With r2SCAN meta-GGA, we obtain for SrSi4O9 (C2) an electron effective mass m* of 0.59 m₀.
With DFT (PBEsol), we obtain for Li2In2Te3S (C2) an electron effective mass m* of 0.20 m₀.
With SCAN, we obtain for LiIBr2 (R-3m) an electron effective mass m* of 0.39 m₀.
With SCAN, we obtain for C8H6S2 (P2_1/c) an electron effective mass m* of 2.87 m₀.
Calculations on SrHfPb2O6 (F-43m) with r2SCAN meta-GGA yield an electron effective mass m* of 0.37 m₀.
Calculations on Ag3RbS2 (C2/m) with SCAN yield an electron effective mass m* of 0.23 m₀.
With r2SCAN+rVV10, we obtain for BaB2O3F2 (P31m) (on the lattice of PbB2O3F2) an electron effective mass m* of 1.83 m₀.
Calculations on RbCN (R3m) (on the lattice of KCN) with DFT (PBEsol) yield an electron effective mass m* of 0.76 m₀.